Calculated properties

Within r2SCAN, zinc-blende HgS (lattice fixed to that of CdS) is found to have a longitudinal sound speed in the polycrystalline material of 3.326 km s⁻¹, an aggregate shear-wave velocity V_S of 1.215 km s⁻¹ and a θ_D from the mean sound velocity of 139.9 K. When unstrained HgS (cinnabar, P3121) is measured, the longitudinal speed of sound is 2.4 km/s and the transverse speed of sound is 1.27 km/s. When unstrained HgS (phase not stated) is measured, the Debye temperature is 152 K (calorimetric, extrapolated to 0 K).
Within PBE+D3(BJ), hexagonal InSe (P63/mmc) is found to have a longitudinal sound speed in the polycrystalline material of 3.707 km s⁻¹, an aggregate shear-wave velocity V_S of 1.992 km s⁻¹ and a θ_D from the mean sound velocity of 226.3 K. In the lab, InSe (hexagonal) shows a Debye temperature of 190 K.
TaMnNiAl (F-43m) was studied in SevenNet-0 (machine-learned potential), where its longitudinal sound speed in the polycrystalline material equals 4.951 km s⁻¹, its aggregate shear-wave velocity V_S equals 1.954 km s⁻¹ and its θ_D from the mean sound velocity equals 277.0 K.
Within PET-OMat-S (machine-learned potential), cubic Fe4YLu (F-43m) is found to have a longitudinal sound speed in the polycrystalline material of 3.824 km s⁻¹, an aggregate shear-wave velocity V_S of 2.245 km s⁻¹ and a θ_D from the mean sound velocity of 297.9 K.
cubic W2Mg (Fd-3m) was studied in PET-OMAD-S (machine-learned potential), where its longitudinal sound speed in the polycrystalline material equals 4.862 km s⁻¹, its aggregate shear-wave velocity V_S equals 2.626 km s⁻¹ and its θ_D from the mean sound velocity equals 334.9 K.
Within PET-OMat-S (machine-learned potential), cubic TiO (Pm-3m) is found to have a longitudinal sound speed in the polycrystalline material of 8.967 km s⁻¹, an aggregate shear-wave velocity V_S of 5.146 km s⁻¹ and a θ_D from the mean sound velocity of 759.4 K. As measured, TiO (phase not stated) has a Debye temperature of 410 K.
Within PBEsol, Nb4CN3 (Pm-3m) is found to have a longitudinal sound speed in the polycrystalline material of 8.291 km s⁻¹, an aggregate shear-wave velocity V_S of 4.648 km s⁻¹ and a θ_D from the mean sound velocity of 700.7 K.
rock-salt HgTe (Fm-3m) was studied in PET-OMat-S (machine-learned potential), where its longitudinal sound speed in the polycrystalline material equals 2.858 km s⁻¹, its aggregate shear-wave velocity V_S equals 1.417 km s⁻¹ and its θ_D from the mean sound velocity equals 154.1 K. In the lab, HgTe (F-43m) shows a longitudinal speed of sound of 2.76 km/s (298 K) and a Debye temperature of 147.5 K (calorimetric, limit T to 0 K).
cubic Au3NaS2 (Fd-3m) was studied in MACE-MPA-0 (machine-learned potential) (remark: doubtful: the cell is unstable against strain in DFT), where its longitudinal sound speed in the polycrystalline material equals 1.866 km s⁻¹, its aggregate shear-wave velocity V_S equals 0.331 km s⁻¹ and its θ_D from the mean sound velocity equals 40.90 K.
Within PET-OMAD-S (machine-learned potential), cubic In3ScN4 (Pm-3m) is found to have a longitudinal sound speed in the polycrystalline material of 6.585 km s⁻¹, an aggregate shear-wave velocity V_S of 3.784 km s⁻¹ and a θ_D from the mean sound velocity of 542.5 K.
rock-salt GeC was studied in PET-OMAD-S (machine-learned potential), where its longitudinal sound speed in the polycrystalline material equals 7.297 km s⁻¹, its aggregate shear-wave velocity V_S equals 4.544 km s⁻¹ and its θ_D from the mean sound velocity equals 687.3 K.
cubic Al4FeHgS8 (F-43m) was studied in MACE-MPA-0 (machine-learned potential), where its longitudinal sound speed in the polycrystalline material equals 5.768 km s⁻¹, its aggregate shear-wave velocity V_S equals 2.928 km s⁻¹ and its θ_D from the mean sound velocity equals 365.9 K.
Within GFN1-xTB (tight binding), cubic LiPt7 (Fm-3m) is found to have a longitudinal sound speed in the polycrystalline material of 3.428 km s⁻¹, an aggregate shear-wave velocity V_S of 1.234 km s⁻¹ and a θ_D from the mean sound velocity of 166.9 K.
Within PET-OMat-S (machine-learned potential), Cd3Sb2 (Pn-3m) is found to have a longitudinal sound speed in the polycrystalline material of 2.683 km s⁻¹, an aggregate shear-wave velocity V_S of 0.640 km s⁻¹ and a θ_D from the mean sound velocity of 68.34 K.
Na3BiSe4 (I-43m) was studied in LDA, where its longitudinal sound speed in the polycrystalline material equals 2.477 km s⁻¹, its aggregate shear-wave velocity V_S equals 1.046 km s⁻¹ and its θ_D from the mean sound velocity equals 121.6 K.
Within PET-OMat-S (machine-learned potential), antiperovskite AlFe3C is found to have a longitudinal sound speed in the polycrystalline material of 7.707 km s⁻¹, an aggregate shear-wave velocity V_S of 4.458 km s⁻¹ and a θ_D from the mean sound velocity of 674.6 K.
B1 ZnTe was studied in PET-OMat-S (machine-learned potential), where its longitudinal sound speed in the polycrystalline material equals 3.743 km s⁻¹, its aggregate shear-wave velocity V_S equals 2.026 km s⁻¹ and its θ_D from the mean sound velocity equals 232.8 K. As measured, ZnTe (F-43m) has a longitudinal speed of sound of 3.8 km/s (298 K) and a Debye temperature of 223 K.
Within MACE-MPA-0 (machine-learned potential), cubic RuTi (Pm-3m) (lattice fixed to that of HfRu) is found to have a longitudinal sound speed in the polycrystalline material of 5.022 km s⁻¹, an aggregate shear-wave velocity V_S of 2.966 km s⁻¹ and a θ_D from the mean sound velocity of 379.9 K.
Within PBE, cubic PtMnAs (F-43m) is found to have a longitudinal sound speed in the polycrystalline material of 3.818 km s⁻¹, an aggregate shear-wave velocity V_S of 1.343 km s⁻¹ and a θ_D from the mean sound velocity of 173.1 K.
Within PBEsol, cubic PdAu3 (Pm-3m) (lattice fixed to that of Au3Cu) is found to have a longitudinal sound speed in the polycrystalline material of 3.914 km s⁻¹, an aggregate shear-wave velocity V_S of 1.504 km s⁻¹ and a θ_D from the mean sound velocity of 201.7 K.
Within PBE, B20 CoSi is found to have a longitudinal sound speed in the polycrystalline material of 7.511 km s⁻¹, an aggregate shear-wave velocity V_S of 4.189 km s⁻¹ and a θ_D from the mean sound velocity of 627.0 K. Experimentally, it has a Debye temperature of 625 K (B20, from elastic constants).
Within PET-OMAD-S (machine-learned potential), cubic Cs2SeBr6 (Fm-3m) is found to have a longitudinal sound speed in the polycrystalline material of 2.013 km s⁻¹, an aggregate shear-wave velocity V_S of 1.247 km s⁻¹ and a θ_D from the mean sound velocity of 126.7 K.
cubic SnCsI3 (Pm-3m) (lattice fixed to that of CsSnBr3) was studied in PBEsol+D3(BJ), where its longitudinal sound speed in the polycrystalline material equals 3.287 km s⁻¹, its aggregate shear-wave velocity V_S equals 1.552 km s⁻¹ and its θ_D from the mean sound velocity equals 155.9 K.
cubic PbCsI3 (Pm-3m) (under 2 GPa) was studied in PET-MAD-S 1.6+D3(BJ) (machine-learned potential), where its longitudinal sound speed in the polycrystalline material equals 2.698 km s⁻¹, its aggregate shear-wave velocity V_S equals 1.350 km s⁻¹ and its θ_D from the mean sound velocity equals 126.3 K.